First-principles data

Calculations on the band of the bend of CH bonded to two C and Hf (the 2nd highest in wavenumber of 6 such; one mode per cell) at the reacting site after the step HfCp(NMe2)3 → Hf(C5H5)(NMe2)2* + NMe2* on bare p(2x2) Si(100) slab with buckled Si–Si dimers (slab model with a cell area of 1.2 nm²) with GGA-PBEsol (remark: not checked against measurements; the product may have lower forms) yield an IR intensity per cell with the field normal to the surface of 0.0 km/mol. Calculations on the band of the Si-O stretch of OH bonded to Si (mixed with the bend of OH bonded to Si; motion of the slab's own bonds; the lower in wavenumber of 2 such; one mode per cell) at the reacting site after the step Hf-O-H* + ZrCl4 → Hf-O-ZrCl3* + HCl (earlier: HfCl4 binds at O-H and loses Cl as HCl, then H2O replaces the grafted group's Cl with OH, releasing HCl (three times)) on α-cristobalite SiO2(101) with 4.9 single silanols per nm² (1.6 nm² cell) with rev-vdW-DF2 (remark: not checked against measurements; the product may have lower forms) yield an IR intensity per cell with the field normal to the surface of 0.2 km/mol. With GGA-PBEsol, we obtain for the band of the symmetric N-H stretch of weakly hydrogen-bonded NH2 bonded to Si (one mode per cell) at the reacting site after the step N-H* + N-Hf(NH2)3* → (N)2Hf(NH2)2* + NH3 (earlier: HfCl4 binds at N-H and loses Cl as HCl, then NH3 replaces the grafted group's Cl with NH2, releasing HCl (three times)) on β-Si3N4(0001) with 6.0 NH2 and 6.0 NH per nm² (1.5 nm² cell) (remark: not checked against measurements; the product may have lower forms; rough, from few k-points) an IR intensity per cell summed over both in-plane directions of 150 km/mol.